First-principles data

Formula, Space group, System, Theory, Result
MgZrNi2Bi2, "Fdd2, No. 43", "Ta on the Zr site, site fraction 1/4", WC, calculated largest spacing between adjacent energy levels near the Fermi level 0.225 eV; calculated energy gap between occupied and unoccupied states 0.000 eV
211 MAX phase vanadium aluminium carbide, -, "Ag on the Al site, site fraction 1/8", DFT (PBEsol), ΔE_sub 1.18 eV
Ca3InN3, "P6_3/m, No. 176", "neutral In vacancy, 28-atom supercell, elemental reference states", r2SCAN+D4, E_f 3.57 eV
InGa6Sb7, "Cm, No. 8", "neutral antisite In on the Ga sublattice (site 5 of 6), 42-atom supercell, elemental reference states", r2SCAN meta-GGA, E_f 0.06 eV